Computed values

vdW-DF-cx run on W₃HfS₈ (space group No. 187) finished: N(E) within ~0.4 eV of E_F = 0.099 states/eV per atom
DFT-PBEsol run on cubic PdSe₂, -1.5% equibiaxial strain in (111) finished: N(E) within ~0.4 eV of E_F = 0.559 states/eV per atom